DFT results

According to HISS, Nb6W5Ni in Immm has a volume of 16.3 Å³/atom. At the r2SCAN+D3(BJ) level, rhombohedral HfZrVTe6 (hafnium zirconium vanadium telluride) in R3 shows an energy of formation of -0.81 eV/atom.